Calculated properties

PBEsol run on wurtzite AlP (space group P63mc), (10-10) surface, 13.4 Å film finished: surface energy = 0.87 J/m²
PBE+D3(BJ) run on hexagonal Mg14AlBi (space group P-6m2) finished: density of states within about 0.4 eV of the Fermi level = 0.395 states/eV per atom
PBEsol run on corundum-type Cr2O3, neutral Cr vacancy, 40-atom cell finished: net spin moment of the cell = 0.000 μB, largest spin moment on one atom = 2.171 μB
r2SCAN+D3(BJ) run on BiSbSe2Te (space group Cm), Cl substituting for Se (site 1 of 4), 1 in 12 finished: lattice constant c = 10.08 Å, mean distance from the doped site to its 3 nearest neighbours = 2.969 Å, change in volume per atom = 0.781 %
r2SCAN run on IrNiGeSi (space group Pmm2), (110) surface, 9.1 Å film finished: density of states within about 0.2 eV of the Fermi level = 0.339 states/eV per atom
PBE run on CsRbSnBr6 (space group F-43m) finished: lattice constant a = 11.12 Å, density = 3.942 g/cm³, mean distance to the nearest neighbour = 2.938 Å, mean distance from Br to its nearest neighbour = 2.653 Å
PBE run on Li6La2C2SeS (space group Cm) finished: mean distance from S to its 7 nearest neighbours = 2.535 Å, mean distance from Se to its 7 nearest neighbours = 2.608 Å
PBE run on triclinic InGa2Al3As6 (space group P1), neutral interstitial O, 24-atom cell, from the pure elements finished: defect formation energy = -1.64 eV